Computed values

Task: estimate the r2SCAN+U result for rhombohedral Cu₄Co₃RhO₈ (R-3m).
Answer: shear modulus μ 66 GPa and modulus of elasticity 178 GPa